HSE06 ΔSCF on r²SCAN+rVV10 geometries gives a surface Hf atom (bonded to 4 O and 2 F, and to O of the adsorbate; 1.0 Å below the adsorbate-free surface's top heavy atom) beside intact adsorbed H2O on fluorinated m-HfO2(001) with 7.6 bridging F/nm² (θ = 0.95 nm⁻²) (remark: its lab check passed, but had no case like this; one of several forms of this termination; the surface is metastable, as it has a lower form; its calibration, in a metal, may not carry over; less sure for a transition metal in a compound) a Hf 4f7/2 BE (vs. E_vac of the adsorbate-free surface, one-point calibration to experiment) of 22.79 eV.

r²SCAN ΔSCF on r²SCAN+rVV10 geometries predicts that a C atom (bonded to H and 2 C, and to Ru of the surface; one of 5 alike) of intact adsorbed benzaldehyde on pristine ruthenium (0001) substrate (θ = 0.99 nm⁻²) (remark: not checked against measurements) has a core-level C 1s binding-energy shift (relative to C bonded to H and 2 C in gaseous benzaldehyde, a mean over 5 such atoms, after adding the adsorbate-free surface's work function) of -1.37 eV, an initial-state part of the C 1s shift (relative to C bonded to H and 2 C in gaseous benzaldehyde, a mean over 5 such atoms, after adding the adsorbate-free surface's work function) of 1.35 eV and a final-state (screening) part of the C 1s shift (relative to C bonded to H and 2 C in gaseous benzaldehyde, a mean over 5 such atoms, after adding the adsorbate-free surface's work function) of -2.72 eV.

r2SCAN meta-GGA predicts that the Ca-As pair (Ca_Ga–As_N) in wurtzite GaN (charge +3, atom: As with 2 N at 1.89 to 2.18 Å, 1 Ga at 2.39 Å and 1 Ca at 2.62 Å, part of the defect) has a ground-state Bader charge of As of 0.30 e.

binary-encounter-Bethe (BEB) theory on G0W0 levels//ωB97X-D3(BJ) predicts that gaseous OCH2CF3 (name: 2,2,2-trifluoroethoxyl radical) (remark: not checked against measurements) has a 100 eV total electron ionisation (EI) cross-section of 8.72 Å², a 200 eV total electron ionisation (EI) cross-section of 7.90 Å², a 500 eV total electron ionisation (EI) cross-section of 5.16 Å² and a 1000 eV total electron ionisation (EI) cross-section of 3.27 Å².

HSE06 ΔSCF on r²SCAN+rVV10 geometries predicts that an N atom (in C12H33N4Ti; bonded to 2 C and Ti; N-C 1.45 to 1.46 Å, N-Ti 1.90 Å; one of 2 alike) of reacted Ti(NEtMe)4 (turned into C12H33N4Ti (with H from the slab, on O)) on α-cristobalite SiO2(101) with 4.9 single silanols per nm² (coverage 0.61 per nm²) (remark: not checked against measurements; other products may be lower) has a core-level N 1s binding-energy shift (relative to N bonded to 2 C and Ti in gaseous Ti(NEtMe)4) of 0.30 eV.

binary-encounter-Bethe (BEB) theory on G0W0 levels//ωB97X-D3(BJ) gives gaseous N2H2 (name: diazene) (remark: not checked against measurements) an electron collisional ionisation rate coefficient in a Maxwellian plasma with kT_e = 2 eV of 8.2e-17 m³/s, an electron collisional ionisation rate coefficient in a Maxwellian plasma with kT_e = 3 eV of 6.8e-16 m³/s, an electron collisional ionisation rate coefficient in a Maxwellian plasma with kT_e = 5 eV of 4.7e-15 m³/s and an electron collisional ionisation rate coefficient in a Maxwellian plasma with kT_e = 10 eV of 2.6e-14 m³/s.

r2SCAN meta-GGA predicts that Ni2Al3 [#164] (D5₁₃ lattice, sheared in [0001] on (11-20) with the cell free to relax all other stresses) (remark: the indices depend on the axes' setting, which may be turned 180° about c from the usual one) has a strain normal to the shear plane at 19.2% shear strain of 1.9 % and a strain normal to the shear plane at 21% shear strain of 1.8 %.

HSE06 on r²SCAN geometries gives an H on metal at an O vacancy holding two H (charge 0) in amorphous In-Ga-Zn oxide (In:Ga:Zn = 2:1:1) (remark: such values missed their lab check, which had only other elements; a learned potential made the glass; some sites include a lasting rearrangement of the glass) a mean abs(C_Q) for ²H over 16 sites of 0.060 MHz, a ²H nuclear quadrupole coupling constant C_Q (absolute value, minimum over 16 sites) of 0.027 MHz, a highest absolute value of C_Q(²H) across 16 sites of 0.092 MHz, a 1σ dispersion in the magnitude of C_Q (e²qQ/h) for ²H over 16 sites of 0.021 MHz, a ²H quadrupole coupling constant magnitude C_Q averaged over the 4 sites where the ²H bonds to 2 In of 0.062 MHz and a magnitude of the ²H quadrupole coupling constant C_Q (e²qQ/h), mean of 3 sites bonded to 2 In and 1 Zn of 0.044 MHz.

HISS gives O-deficient site (V_O) with added N close to the a-SiO2/a-InGaZnO4 interface (2.2 Å into the a-InGaZnO4 from interface 1) (remark: one site in one model; a lower structure may be missing; the passivant doesn't stay bonded at the defect; includes a wider rearrangement of the stack; an unsure charge correction; not checked against measurements) an energy gain on capture of a free N atom (positive if bound), Fermi level at the a-InGaZnO4 valence band maximum of 8.65 eV and a dissociation energy for release of a free N atom, E_F at midgap of a-InGaZnO4 of 3.33 eV.

r²SCAN+rVV10 gives the reaction Zn-O + NH3 → Zn-NH2 + H-O of one molecule with one Zn-O bond in glassy ZnSnO3 (at a single 2.01 Å bond chosen for a low-lying transition state, where the attacked Zn has 4 O neighbours and the leaving O has 2 Sn and 1 Zn neighbours at 98° and 132° to that bond, in the product) (remark: a learned potential made the glass; other bonds change too) a Bader charge on the attacked Zn atom of 1.29 e, a Bader effective charge of the departing O atom of -1.30 e, a Bader charge q of the N from the incoming molecule of -1.33 e and a Bader effective charge of the H atom that undergoes transfer of 0.63 e.

RPBE//r²SCAN+rVV10 gives the reaction SrI* + F* + HI(g) → SrI2* + HF(g) at a top Sr atom (originally bonded to 7 F) on (111) SrF2 (1.29 nm² slab cell) (remark: not checked against measurements; a state may be metastable) a ΔE of ligand uptake of 0.26 eV.

r²SCAN with semicore states predicts that an O atom (bonded to 1 In, 1 Ga and 1 Zn at 1.84 to 2.20 Å) in amorphous In-Ga-Zn-O (In:Ga:Zn = 1:1:4) (no defects, quench #6) (remark: such values missed their lab check; a learned potential made the glass) has a ¹⁷O quadrupole coupling constant (C_Q) of 3.76 MHz.

r²SCAN ΔSCF on r²SCAN+rVV10 geometries predicts that a surface Si atom (bonded to 3 N, and to C of the adsorbate; 0.3 Å below the adsorbate-free surface's top heavy atom) beside intact adsorbed hexafluoroacetylacetone (enol) on bare β-Si3N4(0001) (coverage 0.67 per nm²) (remark: its lab check passed, but had no case like this; the surface is metastable, as it has a lower form; at best metastable, as a reacted form is lower) has a Si 2p3/2 BE (vs. E_vac of the adsorbate-free surface, one-point calibration to experiment) of 107.44 eV, a silicon 2p3/2 core-electron binding energy shift (ΔCEBE) from the same level in the substrate of 0.63 eV, an initial-state contribution to the Si 2p3/2 core-level shift relative to the substrate peak of 0.66 eV and a Si 2p3/2 final-state shift vs. the substrate line of -0.03 eV.

LAK on r²SCAN geometries gives a Ga atom (bonded to 4 O; 2.80 Å from the defect) at interstitial H (charge -1; as a hydroxyl; nearest metals Zn at 2.5 Å, Ga at 2.5 Å, Zn at 2.6 Å, Ga at 2.8 Å and Ga at 3.0 Å) in amorphous oxide of Ga and Zn in the atomic ratio 5:1 (remark: such values missed their lab check; a learned potential made the glass; metals trap two of the electrons) a ⁷¹Ga QCC (C_Q) of -15.3 MHz.

r²SCAN+rVV10//rev-vdW-DF2 gives the reaction Co(acac)2* → Co(CH3C(O)CHC(CH2)O)(acac)* + H* on Co/Si-terminated CoSi(100) precovered with 2.6 N(CH3)2 per nm² (1.56 nm² cell, acac: acetylacetonate) (remark: the same calculation in rev-vdW-DF2 missed its lab check on clean surfaces' barriers; the slab's lower magnetic state isn't used; may be off by tenths of an eV, from the treatment of spin; may be bound too weakly, as this method favours another spin) a coverage-induced shift of the transition-state energy from its clean-surface value, both relative to the gas phase of 1.86 eV.

DLPNO-CCSD(T)/CBS//B3LYP-D4 plus ωB97M-V/SMD solvation with no outer waters gives the aqueous equilibrium [Bi(H2O)8]³⁺ + Br⁻ ⇌ [BiBr(H2O)7]²⁺ + H2O (remark: the same calculation in ωB97M-V/SMD missed its lab check; the method's mean absolute error on like measurements is 9.5 log units) a decadic logarithm of the complexation constant at 25 °C of 11.4.